DFT results

With r²SCAN, we obtain for dilute B_Si in PdNiSi2 [P21/m] (remark: with a chemical potential of -0.09 eV for the replaced atom) a ΔH_sol (elemental solute reference) of 1.38 eV.

With r2SCAN+rVV10, we obtain for the (111) surface of Sr3InO [Pm-3m] (ending in half a plane of O over Sr3In) a specific surface energy of 1.0 J m⁻².

With r²SCAN, we obtain for the (0001) surface plane of BaTa2O11P2 [R-3m] (terminated by a half-occupied layer of Ba over O, from the bulk band edges) a valence band maximum below the vacuum level of 5.2 eV.

Calculations on Hf vacancy in HfV2O7 [Pa-3] (in the growth that favours it most) with r2SCAN with HSE06 band edges yield a formation energy E_f of the defect with charge +3 for a Fermi level at the top of the valence band of 3.68 eV, a formation energy E_f of the defect with charge +1 for a Fermi level at the top of the valence band of 5.95 eV, a formation energy E_f of the defect with charge 0 for a Fermi level at the top of the valence band of 7.39 eV, a formation energy E_f of the defect with charge -1 for a Fermi level at the top of the valence band of 9.11 eV and a formation energy E_f of the defect with charge -4 for a Fermi level at the top of the valence band of 16.70 eV.

Calculations on the (001) surface plane of Zr3Ba4S10 [I4/mmm] (terminated by S over Ba, from the bulk band edges) with r2SCAN+rVV10 yield an electron affinity of 3.8 eV.

Calculations on the (10-11) surface plane of ScYO3 [P63/mmc] (terminated by a half-occupied layer of Y over 2 O, from the bulk band edges) with HSE06 yield an electron affinity of 0.6 eV.

Calculations on the (100) surface of LaSF [P4/nmm] (ending in half a plane of LaSF over LaSF, from the bulk band edges) with r²SCAN yield an electron affinity of 3.8 eV.

With r²SCAN, we obtain for the (001) surface of Ni3Pt [Pmmm] (ending in half a plane of Ni over Ni and Pt) a specific surface energy of 2.4 J m⁻².

With r²SCAN, we obtain for Cr2Pd6Cu [Fmmm] a calculated band-gap energy of 0.0 eV.

Calculations on the (30-1) surface plane of ZnHgS2 [Cm] (terminated by S over Hg2Zn2S3, from the bulk band edges) with HSE06 yield an electron affinity of 4.8 eV.

With r²SCAN, we obtain for the (20-1) surface plane of CsTh2P3O12 [C2/c] (terminated by O over O and O) an O surface-atom displacement along the outward normal, referenced to the slab center of -0.08 Å.

Calculations on the (0001) surface plane of Fe3Zr2Si [P63/mmc] (terminated by a half-occupied layer of Si over Zr) with r²SCAN yield a Si surface-atom displacement along the outward normal, referenced to the slab center of -0.08 Å.

Calculations on the (110) surface plane of C15 Cr2Nb (terminated by a half-occupied layer of Cr over NbCr) with r²SCAN yield a γ_avg of 3.29 J m⁻² and an average of the principal surface stresses (mean of both faces, tension positive) of 3.5 N/m.

With r²SCAN, we obtain for the (10-10) surface plane of CuErGe [P63mc] (terminated by CuGe over 2 Er) a Cu surface-atom displacement along the outward normal, referenced to the slab center of -0.13 Å and a Ge surface-atom displacement along the outward normal, referenced to the slab center of -0.04 Å.

Calculations on the (10-11) surface plane of Ca5P3H [P63/mcm] (terminated by a half-occupied layer of Ca2H over P) with r²SCAN yield a H surface-atom displacement along the outward normal, referenced to the slab center of -0.36 Å and a Ca surface-atom displacement along the outward normal, referenced to the slab center of -0.51 Å.

With HSE06, we obtain for Fe on Tm's site in TmAgSe2 [P212121] (remark: 4f levels left out) a (0/−1) thermodynamic transition level above the valence band edge of 0.10 eV and a (0/−1) thermodynamic transition level below the conduction band edge of 1.95 eV.

With r²SCAN, we obtain for the (100) surface plane of Ca5As3O12F [P-1] (terminated by a half-occupied layer of Ca over O) a specific surface energy of 0.7 J m⁻².

With HSE06, we obtain for the Se_Si–Sn_Si center in c-Si a binding energy of the complex (positive if bound) for p-type limit, EF = Ev of 0.34 eV, a binding energy of the complex (positive if bound) for EF = Ev + Eg/2 of 0.31 eV, a binding energy of the complex (positive if bound) for n-type limit, EF = Ec of 0.23 eV and a binding energy of the complex (positive if bound) for neutral pair from neutral constituents of 0.23 eV.

Calculations on Sr_Sn in orthorhombic SnSrO3 [Pnma] with r2SCAN with HSE06 band edges (remark: further charges may be stable) yield a (−1/−2) thermodynamic transition level above the valence band edge of 1.55 eV and a (−1/−2) thermodynamic transition level below the conduction band edge of 1.98 eV.

With r²SCAN, we obtain for the (001) surface of U3Si [I4/mcm] (ending in USi over 2 U) a vacuum work function of 3.0 eV.

Calculations on neutral v_C in C6H8CoO4 [C2/c] (8f (0.14, 0.36, 0.06), under carbon-rich growth conditions) with r2SCAN+rVV10 yield a ΔEf of 0.7 eV.

Calculations on O vacancy in Ba2CaUO6 [C2/m] (site 8j at 0.04 0.26 0.31) with r2SCAN with HSE06 band edges (remark: further charges may be stable) yield a zero-phonon line for hole capture in charge state +1 of 2.35 eV, a relaxation energy for hole capture in charge state +1 of 0.76 eV, an avg. phonon energy (h⁺ capture at q = +1) of 66 meV, a lower-bound estimate of the Huang–Rhys parameter S for hole trapping in charge state +1 of 11.5, a classical hole capture barrier (q = +1) of 0.84 eV and a peak photon energy emitted if hole capture by the +1 charge state is radiative of 1.60 eV.

With HSE06, we obtain for the (100) surface plane of Y2P4O13 [C2221] (terminated by a half-occupied layer of O over 2 O, from the bulk band edges) an electron affinity of 2.1 eV.

With r2SCAN with HSE06 band edges, we obtain for H_i in Nb13CuO33 [C2/m] (Δμ at the growth limit of lowest defect ΔHf) (remark: By its imaginary polar vibration the perfect crystal would distort at 0 K, and these numbers are for the undistorted form) a formation energy (EF = Eg/2) of -0.07 eV.

With r2SCAN+rVV10 with HSE06 band edges, we obtain for Te vacancy in Ba4In2Te2Se5 [P4/mbm] (in the growth that favours it most) (remark: further charges may be stable) a formation energy E_f of the defect with charge +2 for a Fermi level at the top of the valence band of 0.08 eV, a formation energy E_f of the defect with charge +1 for a Fermi level at the top of the valence band of 0.73 eV, a formation energy E_f of the defect with charge 0 for a Fermi level at the top of the valence band of 1.17 eV, a formation energy E_f of the defect with charge -1 for a Fermi level at the top of the valence band of 3.12 eV and a formation energy E_f of the defect with charge -2 for a Fermi level at the top of the valence band of 5.17 eV.

With HSE06, we obtain for the (101) surface of stannite Cu2ZnGeS4 [I-42m] (ending in half a plane of Zn over S, from the bulk band edges) a valence band maximum below the vacuum level of 5.6 eV.

With DD-RSH-CAM, we obtain for Li_Sr in In2SrO4 [Pnma] a (+1/−1) thermodynamic transition level above the valence band edge of 1.94 eV and a (+1/−1) thermodynamic transition level below the conduction band edge of 2.66 eV.

With r2SCAN+U, we obtain for the (010) surface plane of AlMnYO5 [Pbam] (terminated by a half-occupied layer of Y over a half-occupied layer of O, a half-occupied layer of O, a half-occupied layer of Y and Al) a specific surface energy of 1.6 J m⁻².

Calculations on F on O's site in HfOS [P213] with r2SCAN with HSE06 band edges yield a (+1/0) thermodynamic transition level above the valence band edge of 3.96 eV and a (+1/0) thermodynamic transition level below the conduction band edge of 0.05 eV.

With r²SCAN, we obtain for the (10-11) surface plane of Ni [P63/mmc] (terminated by a half-occupied layer of Ni over Ni and Ni) a sphere-integrated magnetic moment of the topmost nickel atoms of 0.92 μB.

With PBE0, we obtain for the Ca_Al–Ca_Al center in sapphire (Al2O3) (remark: the host may rearrange around Ca_Al–Ca_Al(+1)) a binding energy of the complex (positive if bound) for Ca_Al× + Ca_Al• -> (Ca_Al–Ca_Al)• of 1.02 eV.

Calculations on the Ca_Hf–S_O center in m-HfO2 with HSE06 (remark: Ca_Hf–S_O(+4) may not be converged) yield a metastable (+5/+4) thermodynamic transition level above the valence band edge of 0.02 eV, a metastable (+5/+4) thermodynamic transition level below the conduction band edge of 5.67 eV, a metastable (+4/+3) thermodynamic transition level above the valence band edge of 1.88 eV and a metastable (+4/+3) thermodynamic transition level below the conduction band edge of 3.81 eV.